First-principles data

* platinum antimonide (Pt3Sb) [Pm-3m, No. 221], (110)-oriented surface: r²SCAN WF 4.63 eV
* LiB26N26 [P-3]: r2SCAN+D4 enthalpy of formation -1.35 eV atom⁻¹
* Al2GeS2 [P-3m1, No. 164]: r2SCAN+D4 enthalpy of formation -0.79 eV atom⁻¹
* Mn4AlSi3N8 [P-4, No. 81]: r²SCAN enthalpy of formation -1.01 eV atom⁻¹